SnHgK2Te4 in I-42m by r²SCAN+rVV10 → ΔE for the lowest-energy site swap of two unlike atoms 0.50 eV